Simulation summary

compound & system & functional & remark & log10 of the backward rate constant in s⁻¹ (300 °C, per site at unit coverages) \\
\hline
the reaction Ru(CH2CHCHCH2)(PhEt)* → Ru(CH2CHCHCH2)* + PhEt* on Ru(10-11) & PhEt: ethylbenzene & harmonic transition-state theory on optB88-vdW//rev-vdW-DF2 & the same calculation in rev-vdW-DF2 missed its lab check on barriers & 7.9 \\